Calculated properties

1. gaseous RuCl2Br, name: bromodichlororuthenium: G0W0@ωB97X-D3(BJ)//ωB97X-D3(BJ) (remark: not checked against measurements) vertical ionization energy from occupied level 1 (counted from the HOMO, degenerate levels as one) 9.7 eV, vertical ionization energy from occupied level 2 (counted from the HOMO, degenerate levels as one) 10.1 eV, vertical ionization energy from occupied level 3 (counted from the HOMO, degenerate levels as one) 10.6 eV, vertical ionization energy from occupied level 4 (counted from the HOMO, degenerate levels as one) 10.7 eV, vertical ionization energy from occupied level 5 (counted from the HOMO, degenerate levels as one) 10.7 eV, vertical ionization energy from occupied level 6 (counted from the HOMO, degenerate levels as one) 10.9 eV
2. reaction Ru(cymene)(chd)* → Ru(cyclo[CH2CHCHCHCHCH])(cymene)* + H* on Ru(10-15) precovered with 5.9 O per nm², 1.69 nm² cell, chd: 1,3-cyclohexadiene, cymene: p-cymene: rev-vdW-DF2 (remark: the barrier may be far too high, as the path may not begin at the reactant's lowest pose; the layer rearranges into a higher form than its reference, and a lower one may exist; the search may have missed a lower arrangement of the layer) C-H separation at the saddle point for the dissociating bond 1.47 Å, TS imaginary mode frequency with a frozen slab (absolute value) 730 cm^-1, net QTAIM charge on the adsorbate in the transition state 0.01 e, ΔE_ZPE‡ for the forward reaction -0.12 eV
3. reaction chd* → cyclo[CH2CHCHCHCHCH]* + H* on Rh(111) precovered with 1.9 (EtCp) per nm², 1.57 nm² cell, chd: 1,3-cyclohexadiene: r2SCAN+rVV10//rev-vdW-DF2 (remark: the same calculation in rev-vdW-DF2 missed its lab check on clean surfaces' barriers; the slab's lower magnetic state isn't used; the clean surface's cell may differ in width; the clean surface's value is doubtful) change in apparent activation energy relative to the clean surface, both measured from the gas phase 0.47 eV
4. La at the position of one Al atom in amorphous Al2O3 between Ru(0001) electrodes, interface 1, a-Al2O3 side, 4.1 Å from the electrode's surface plane, site bonded to 5 O, 10.5×10¹³ /cm²: r²SCAN (remark: one site in one model; the defect moves or rebonds away from this site) Bader charge transfer from defect to electrode, in electrons gained by the electrode 0.01, lanthanum Bader charge 2.17 e, La–O bond length, the shortest bond of the La atom 2.290 Å
5. hafnium zirconium oxide (HfZrO4) in Pc, #7, substitutional iron on the hafnium site (Fe_{Hf}), M_tot = 4 μ_B at q = +2, M_tot = 5 μ_B at q = +1, metastable state at q = +2: r²SCAN (remark: the same atoms are lower as another defect; may be a broken-symmetry spin state; the spin is unsure; a lower electronic state was found; from an extrapolated curve; such values missed their lab check) lattice relaxation energy in charge state +2, starting from the relaxed structure of charge state +1 1.04 eV, HR factor, q = +2, starting at the q = +1 geometry 24
6. iridium silicide (IrSi) in Pnma, #62, ruthenium diffusion by exchange with a vacancy, Ir-site species + V_Ir pair, cell setting b < a < c, chemical-potential range cut off by elemental precipitation or spontaneous vacancies, stability against other compounds not imposed: r²SCAN (remark: this method missed its lab check; an upper bound; diffusion in real samples may be far faster) E_a for diffusion, equilibrium c_v, Ir-rich 4.71 eV, E_a for diffusion, equilibrium c_v, Si-rich 3.24 eV
7. F-43m GaSb containing 5.5×10²⁰ cm⁻³ of Hg_Ga defects (3.12% of Ga sites), regular array of uncharged dopant atoms, r2SCAN+rVV10-optimized cell of the undoped host, spin-orbit effects omitted: r²SCAN (remark: not checked against measurements) ΔE_V on doping (host-core aligned) 0.115 eV, unfolded spectral weight of the valence band maximum 94 %, VBM weight on Hg 2.5 %, dopant-induced CB edge shift (host-core reference) 0.050 eV, CBM spectral weight 97 %, Hg character of the CBM 0.4 %
8. gaseous W(vtms)(CO)4⁻, doublet, rearranged, anion of: tetracarbonyl(vinyltrimethylsilane)tungsten: ωB97X-D3(BJ) smallest W–C separation 1.957 Å
9. amorphous Ga-Zn-O with Ga:Zn = 1:2, Zn atom (bonded to 4 O at 1.87 to 2.20 Å), pristine, quenched model 6: r2SCAN with semicore states (remark: such values missed their lab check; a learned potential made the glass; the sign means little, as η is near 1) QCC C_Q for Zn-67 -41.8 MHz
10. adsorbate-free W (110) facet, adsorbed product of the step Me* → CH2* + H* (earlier: Me is adsorbed alone), at a coverage of 0.88/nm²: r2SCAN on r2SCAN+rVV10 geometries (remark: the product may have lower forms) adsorbate-modified work function 4.59 eV
11. α-Al2O3 in R-3c, interstitial Ta, net spin 2 μB at charge +1 and 1 μB at charge 0: HSE (remark: such barriers missed their lab check, and real ones can be far lower) classical electron trapping barrier from configuration-coordinate potential energy curves, defect charge +1 before capture 0.01 eV, Marcus activation energy for electron capture by the defect in charge state +1 0.03 eV
12. intermetallic RuTi in Pm-3m, #221, tantalum diffusion by exchange with a vacancy, from Ta_Ru plus V_Ru, ground-state pair has Ta moved to the Ti sublattice, rich-limit chemical potentials from the elements or vanishing vacancy formation energy, competing compounds neglected: optB86b-vdW on r2SCAN geometries (remark: the same calculation in r2SCAN missed its lab check; an upper bound; diffusion in real samples may be far faster) E_a for diffusion, equilibrium c_v, Ru-rich 6.75 eV, E_a for diffusion, equilibrium c_v, Ti-rich 5.23 eV
13. Mo(CH3NCH2)* dissociation to Mo* + CH3NCH2* on the Si-terminated (110) surface of Mo3Si with a precoverage of 17.7 Si per nm², 1.35 nm² of surface per periodic cell: r2SCAN+rVV10//rev-vdW-DF2 (remark: the same calculation in rev-vdW-DF2 missed its lab check on clean surfaces' barriers; the surface itself rearranges; the barrier may be too high, as the path starts above the reactants' lowest state; the search may have missed a lower arrangement of the layer; only an estimate, as no saddle converged) forward activation barrier from the adsorbed reactant 1.63 eV
14. Mn_Mo substitutional defect at the coincidence-site interface of tetragonal-phase MoSi2(110) and Ti-terminated TiN(111), 0.71 nm² of interface per solute atom, surface cell ratio 4:9, relative rotation 0.1°, residual TiN strain 0.9% / 0.6%: RPBE (remark: the same calculation in r2SCAN missed its lab check; an idealized interface, with no sites tried inside the TiN; the conductor would break within itself first) Rice-Wang change in work of separation per solute atom, solute on the TiN fracture surface (negative if embrittling) 1.81 eV
15. Ga-doped polar orthorhombic ZrO2 (Pca2₁) with Ga on 6.25% of cation sites and charge-compensating vacancies on 1.56% of O sites, coherent with the (111) plane of the polar phase at +2% biaxial strain, in its own most stable orientation, one SQS supercell (Zr30Ga2O63): HSE06 on r2SCAN+rVV10 geometries (remark: not checked against measurements) theoretical band gap (counting any defect levels) 5.09 eV
16. HCl* → Cl* + H* on Si-terminated tetragonal WSi2(112) with 7.2 preadsorbed N atoms per nm², 1.24 nm² of surface per periodic cell: harmonic transition-state theory on rev-vdW-DF2 (remark: this method missed its lab check on clean surfaces' barriers; the saddle has no imaginary mode on a rigid slab; the surface itself rearranges; any barrier to entering the layer is left out) base-10 logarithm of the reaction probability per incident gas molecule at 300 °C, if not blocked by the layer -0.8